* gas-phase dissociative ionization e⁻ + SiMe3Br → SiMe2Br⁺ + CH3 + 2 e⁻: ωB97M-V//ωB97X-D3(BJ) (remark: not checked against measurements) 0 K thermochemical limit for the reaction 10.56 eV
* reaction CoF(CO)2(g) + e⁻ → CoF(CO)⁻(g) + CO⁺(g) + e⁻: r2SCAN-D4//ωB97X-D3(BJ) (remark: not checked against measurements) 0 K thermochemical limit for the reaction 13.26 eV
* gas-phase electron–RuF3Cl collision process yielding the RuF3⁺ fragment ion, a neutral Cl atom and 2 free electrons: PBE0-D3(BJ)//ωB97X-D3(BJ) (remark: not checked against measurements; a ground state's spin is unsure) 0 K thermochemical limit for the reaction 13.09 eV
* gas-phase dissociative electron attachment e⁻ + GeH(OMe) → GeH⁻ + OCH3: CCSD(T)//ωB97X-D3(BJ) (remark: not checked against measurements) 0 K thermochemical limit for the reaction 2.68 eV
* gas-phase dissociative electron attachment e⁻ + Ru(CO)3(tBu-dad) → Ru(CO)2(tBu-dad)⁻ + CO, tBu-dad: 1,4-di-tert-butyl-1,4-diazabutadiene: ωB97M-V//ωB97X-D3(BJ) (remark: not checked against measurements) 0 K thermochemical limit for the reaction -0.46 eV
* the gas-phase dissociative ionization e⁻ + InMe2(SiH3) → InMe2 + SiH3⁺ + 2 e⁻: B2GP-PLYP-D3(BJ)//ωB97X-D3(BJ) (remark: not checked against measurements) 0 K thermochemical limit for the reaction 10.67 eV
* F-loss channel forming SnH2F⁻ in DEA to gaseous SnH2F2: PBE0-D3(BJ)//ωB97X-D3(BJ) (remark: not checked against measurements) 0 K thermochemical limit for the reaction 2.60 eV
* gas-phase ion-pair formation e⁻ + BF3(OMe2) → BF3⁻ + Me2O⁺ + e⁻: B2GP-PLYP-D3(BJ)//ωB97X-D3(BJ) (remark: not checked against measurements) 0 K thermochemical limit for the reaction 10.99 eV
* gas-phase dissociative ionization e⁻ + SnMe3(NH2) → SnMe3 + NH2⁺ + 2 e⁻: ωB97M-V//ωB97X-D3(BJ) (remark: not checked against measurements) 0 K thermochemical limit for the reaction 14.42 eV
* gas-phase dissociative ionization e⁻ + SiH2MeCl → SiH2Me + Cl⁺ + 2 e⁻: PBE0-D3(BJ)//ωB97X-D3(BJ) (remark: not checked against measurements) 0 K thermochemical limit for the reaction 17.67 eV
* the gas-phase dissociative electron attachment e⁻ + AlCl(NiPr2) → Al(NiPr2) + Cl⁻: B2GP-PLYP-D3(BJ)//ωB97X-D3(BJ) (remark: not checked against measurements) 0 K thermochemical limit for the reaction -0.18 eV
* the gas-phase ion-pair formation e⁻ + BCl3(SMe2) → BCl2(SMe2)⁺ + Cl⁻ + e⁻: B2GP-PLYP-D3(BJ)//ωB97X-D3(BJ) (remark: not checked against measurements) 0 K thermochemical limit for the reaction 6.69 eV
* gas-phase dissociative electron attachment e⁻ + Te(SiMe3)F → Te(SiMe3) + F⁻: ωB97M-V//ωB97X-D3(BJ) (remark: not checked against measurements) 0 K thermochemical limit for the reaction 0.07 eV
* gas-phase dissociative ionization e⁻ + SiH(vinyl) → SiH + C2H3⁺ + 2 e⁻: ωB97M-V//ωB97X-D3(BJ) (remark: not checked against measurements) 0 K thermochemical limit for the reaction 12.12 eV
* gas-phase dissociative ionization e⁻ + Nb(NtBu)H3 → NbH3⁺ + NtBu + 2 e⁻: PBE0-D3(BJ)//ωB97X-D3(BJ) (remark: not checked against measurements) 0 K thermochemical limit for the reaction 13.84 eV
* the gas-phase dissociative ionization e⁻ + NbO2Br → NbOBr⁺ + O + 2 e⁻: ωB97M-V//ωB97X-D3(BJ) (remark: not checked against measurements) 0 K thermochemical limit for the reaction 14.42 eV